First-principles data

Task: estimate the DFT-LDA result for GeSi$_{7}$Sn$_{4}$ in No. 8.
Answer: DOS near E$_{F}$ (about ±0.4 eV) 0.142 states/eV per atom

Q: What does GGA-PBE give for MgMnO$_{8}$Ti$_{4}$ in No. 216?
A: The DOS near E$_{F}$ (about ±0.4 eV) is 0.489 states/eV per atom, the spin polarisation near the Fermi level is -30.63 % and the maximum spin magnetic moment on a single atom is 4.382 Bohr magnetons.

Q: What does revPBE give for Ni2SSe in R-3m?
A: The DOS near E$_{F}$ (about ±0.4 eV) is 0.748 states/eV per atom.

Task: estimate the GGA-PBEsol result for Ge5C7 in Cm (-2.25% biaxial strain in the (010) plane).
Answer: DOS near E$_{F}$ (about ±0.4 eV) 0.143 states/eV per atom, E$_{strain}$ 5.661 meV/atom and direction-averaged in-plane stress σ$_{ip}$ (positive for tension) -3.822 GPa